DFT results

In6GaAlSb8 (R3m) by DFT-PBEsol → formation energy from the elements -0.07 eV atom⁻¹
Cd$_3$HgBi$_4$As$_4$ (P3m1, No. 156) by DFT-HSE06 → formation energy from the elements 0.07 eV atom⁻¹